Q: What does HSE06 give for the (011) surface of La7GdO12 in I212121 (ending in Gd over 3 O, from the bulk band edges)?
A: The ionisation energy is 5.29 eV.

Task: estimate the HSE06 result for Ti substituting for Zr complexed with a vacancy on the Zr sublattice (Ti_{Zr}–V_{Zr}) in monoclinic ZrO2 (remark: the host may rearrange around Ti_Zr–v_Zr(0); Ti_Zr–v_Zr can rearrange into a lower defect; the host may rearrange around Ti_Zr(+2); the host may rearrange around v_Zr(0); v_Zr can rearrange into a lower defect).
Answer: E_b for Fermi level at the host's own trapped hole's level (positive = bound) 0.16 eV

Q: What does CCSD(T) embedded in RPA+ give for Au migration by the interstitial mechanism in HfSiO4 (zircon-type, charge +1) (remark: this method missed its lab check)?
A: The energy barrier to migration along [0 0 1] is 0.12 eV.

Task: estimate the r2SCAN+rVV10 with HSE06 band edges result for a vacancy on the Bi sublattice (V_{Bi}) in monoclinic YBiSe3 in P21/m (in the growth that favours it most).
Answer: formation energy at the VBM for charge state +1 1.07 eV, formation energy at the VBM for charge state 0 2.12 eV, formation energy at the VBM for charge state -1 2.36 eV and formation energy at the VBM for charge state -3 4.09 eV